First-principles data

When the (010) face of AlInO3 (space group Cc) (12.1 Å film) is calculated with PBE (remark: doubtful: it includes the strain energy of another functional's geometry), the surface energy is 1.18 J/m2.

When the (11-20) face of ordered In0.5Ga0.5P (space group P3m1) (6.0 Å film) is calculated with HSE06@PBE, the ionization energy is 5.94 eV.

We ran MACE-MPA-0 (machine-learned potential) on PdPtSi2 (space group P21/m) and found that its bulk modulus is 164 GPa.

When the (100) face of AuRuGe2 (space group Pmn21) (5.5 Å film) is calculated with LDA, the density of states within about 0.2 eV of the Fermi level is 0.558 states/eV per atom.

We ran PET-OMat-S (machine-learned potential) on the (110) face of roquesite (copper indium sulfide) (3.9 Å film) and found that its surface energy is 0.33 J/m2.

We ran PBEsol on Hf2ZrN4 (space group Fd-3m) and found that its mean electron effective mass is 0.25 m_e.

We ran WC on a free-standing 2D crystal of ZnSiTe3 (space group R3m) (3 layers) and found that its density of states within about 0.2 eV of the Fermi level is 0.466 states/eV per atom.

We ran PBEsol+D3(BJ) on β-germanium nitride (remark: doubtful: it includes the strain energy of another functional's geometry) and found that its formation energy is -0.27 eV/atom. As measured, Ge3N4 (phase not stated) has a formation enthalpy of -63 kJ/mol.